- FeCo2Ni (P4/mmm): EAM (force field) V/N 11.2 Å³/atom
- SiGe (Cm): DFT-r2SCAN cell length a 20.38 Å, unit-cell edge length b 3.923 Å, lattice parameter c 5.544 Å, theoretical density 3.921 g/cm3, avg. NN distance rNN 2.386 Å, lattice angle β of the conventional cell 105.8 degrees
- SiGe5N8 (Pm), -0.75% uniaxial strain along [001]: PET-OMat-S (machine-learned potential) strain energy per atom 0.500 meV/atom, axial stress under uniaxial loading (tensile positive) -1.710 GPa
- delta′-NbN (P63/mmc), +0.8% biaxial strain in the (0001) plane: DFT-PBE (remark: without LO-TO splitting) highest-frequency Γ mode without LO–TO splitting 632 1/cm
- anti-Ruddlesden-Popper Ca4Sb2O (I4/mmm), +0.8% biaxial strain in the (001) plane: DFT-PBEsol min. optical phonon freq. at Γ (imag. as negative) 80.23 1/cm
- K2WAgCl6 (Fm-3m): PET-MAD-S 1.6 (machine-learned potential) Voigt–Reuss–Hill shear modulus 9.92 GPa, Young's modulus (Voigt–Reuss–Hill average) 26.97 GPa, elastic constant C11 56.54 GPa, elastic constant C12 19.68 GPa, elastic constant C44 6.38 GPa
- tetragonal monostrontium ruthenate (I4/mcm), +2.25% biaxial strain in the (001) plane: PW91 net magnetization 0.16 μB per atom [measured: unstrained SrRuO3 (orthorhombic): saturation moment per atom = 0.28 μB (low temperature)]
- IrCo (R-3m), +0.8% uniaxial strain along [11-20]: AM05 (remark: not the ground state) net magnetization 0.72 μB per atom
- h-magnesium monoxide, +0.75% uniaxial strain along [0001]: rigid-ion Morse (force field) strain energy per atom 0.381 meV/atom, axial stress under uniaxial loading (tensile positive) 1.429 GPa
- Ga3InP4 (P3m1): DFT-r2SCAN V/N 21.6 Å³/atom
- TiRuO3 (R3c): DFT-r2SCAN mh* (harmonic average over directions) 1.107 mₑ
- TiVNbN3 (P3m1): BLYP average DOS within approximately ±0.2 eV of the Fermi level 0.578 states/eV per atom
- Cs6V2O7 (P21/c): PBE+U net magnetization 0.00 μB per atom
- SnSSe (P3m1), on the lattice of GeSSe: PET-MAD-S 1.6+D3(BJ) (machine-learned potential) elastic constant C44 13.21 GPa
- gamma-trisilicon tetranitride: PET-OMAD-S (machine-learned potential) total-energy difference E − E_P63/m 73.49 meV/atom
- BiSbSe3, sheet, -1% biaxial strain in its plane: DFT (LDA) min. optical phonon freq. at Γ (imag. as negative) 49.72 1/cm